An O atom (neighbours Ga at 1.81 Å (which has 4 O), Zn at 1.95 Å (4 O), Zn at 1.95 Å (4 O); 3.22 Å from the defect) at an O vacancy (charge 0; the missing O was bonded to 1 Ga and 3 Zn; nearest metals Zn at 1.4 Å, Zn at 1.8 Å, Zn at 1.9 Å, Ga at 3.0 Å and Zn at 3.4 Å) in amorphous Ga-Zn oxide (Ga:Zn = 1:5) (1 eV broadening, energy scale calibrated to ZnO's measured peak) was studied in r2SCAN with a full core hole (remark: not checked against measurements; a learned potential made the glass; includes a lasting rearrangement of the glass), where its maximum cross-section σ_max of the 1st of 3 O K-edge absorption peaks equals 1.10 Mb, its O K-edge XANES peak height (absolute cross section, 2nd of 3 peaks) equals 0.91 Mb and its absolute height of the 3rd of 3 oxygen K-edge absorption peaks equals 0.40 Mb.
Within r2SCAN with half a core hole, an O atom (neighbours Zn at 1.92 Å (which has 4 O), Zn at 1.96 Å (4 O), Zn at 2.01 Å (4 O), Ga at 2.08 Å (5 O)) in amorphous InGaZnO4 of low density (5.53 g/cm³) (defect-free, quenched sample 6, 1 eV broadening, energy scale calibrated to ZnO's measured peak) (remark: not checked against measurements; a learned potential made the glass) is found to have a maximum cross-section σ_max of the 1st of 3 O K-edge absorption peaks of 1.23 Mb, an O K-edge XANES peak height (absolute cross section, 2nd of 3 peaks) of 0.90 Mb and an absolute height of the 3rd of 3 oxygen K-edge absorption peaks of 0.62 Mb.
Within LAK with a full core hole on r2SCAN geometries, an O atom (neighbours Ga at 1.84 Å (which has 5 O), Ga at 1.85 Å (4 O), Ga at 1.94 Å (5 O), Ga at 2.30 Å (5 O)) in Ga-Zn-O in the amorphous phase (Ga:Zn at. ratio 5:1) (sample 2, generated by quenching, no defect introduced, smeared by 1 eV, energy axis anchored to the peak position measured for ZnO) (remark: not checked against measurements; a learned potential made the glass) is found to have a maximum cross-section σ_max of the 1st of 3 O K-edge absorption peaks of 1.09 Mb, an O K-edge XANES peak height (absolute cross section, 2nd of 3 peaks) of 0.96 Mb and an absolute height of the 3rd of 3 oxygen K-edge absorption peaks of 0.44 Mb.
An O atom (neighbours Ga at 1.85 Å (which has 4 O), Ga at 1.88 Å (5 O), In at 2.14 Å (5 O)) in amorphous mixed oxide of indium, gallium and zinc in the atomic proportions 2:3:1 (lower-energy rearrangement of defect-free quenched sample 2, with a broadening of 1 eV, photon energies calibrated to the peak measured for ZnO) was studied in LAK with a full core hole on r2SCAN geometries (remark: not checked against measurements; a learned potential made the glass), where its maximum cross-section σ_max of the 1st of 3 O K-edge absorption peaks equals 0.84 Mb, its O K-edge XANES peak height (absolute cross section, 2nd of 3 peaks) equals 0.87 Mb and its absolute height of the 3rd of 3 oxygen K-edge absorption peaks equals 0.38 Mb.
Within LAK with a full core hole on r2SCAN geometries, an O atom (neighbours Zn at 1.95 Å (which has 4 O), Zn at 2.03 Å (4 O), In at 2.06 Å (6 O), Zn at 2.26 Å (5 O)) in In-Zn-O in the amorphous phase (In:Zn at. ratio 1:2) (sample 7, generated by quenching, no defect introduced, smeared by 1 eV, energy axis anchored to the peak position measured for ZnO) (remark: not checked against measurements; a learned potential made the glass) is found to have a maximum cross-section σ_max of the 1st of 2 O K-edge absorption peaks of 0.95 Mb and an O K-edge XANES peak height (absolute cross section, 2nd of 2 peaks) of 0.58 Mb.
An O atom (of a hydroxyl; neighbours Ga at 1.97 Å (which has 5 O), Ga at 2.03 Å (5 O); H at 0.976 Å; 0.98 Å from the defect) at interstitial H (charge +1; as a hydroxyl; nearest metals Ga at 2.5 Å, Ga at 2.5 Å, Ga at 2.7 Å, Ga at 2.7 Å and Ga at 2.8 Å) in amorphous mixed oxide of indium, gallium and zinc in the atomic proportions 1:4:1 (broadening = 1 eV, energy calibrated to expt. ZnO peak) was studied in LAK with a full core hole on r2SCAN geometries (remark: not checked against measurements; a learned potential made the glass), where its maximum cross-section σ_max of the 1st of 3 O K-edge absorption peaks equals 1.68 Mb, its O K-edge XANES peak height (absolute cross section, 2nd of 3 peaks) equals 0.82 Mb and its absolute height of the 3rd of 3 oxygen K-edge absorption peaks equals 0.76 Mb.
An O atom (neighbours Zn at 1.95 Å (which has 4 O), Zn at 2.02 Å (5 O), In at 2.18 Å (5 O), In at 2.44 Å (6 O)) in In-Zn-O in the amorphous phase (In:Zn at. ratio 2:1) (sample 8, generated by quenching, no defect introduced, smeared by 1 eV, energy axis anchored to the peak position measured for ZnO) was studied in r2SCAN with a full core hole (remark: not checked against measurements; a learned potential made the glass), where its maximum cross-section σ_max of the 1st of 3 O K-edge absorption peaks equals 1.08 Mb, its O K-edge XANES peak height (absolute cross section, 2nd of 3 peaks) equals 0.84 Mb and its absolute height of the 3rd of 3 oxygen K-edge absorption peaks equals 0.65 Mb.